Simulation summary

Formula	Symmetry	System	Theory	avg. 1NN radial relaxation around the defect (+ outward, − inward) [angstrom]	Largest host-atom relaxation distance [angstrom]
Ge5SnN8	Pm, No. 6	Sn_Ge^{×} (site 2 of 5), 28-atom supercell	PBE	0.138	0.243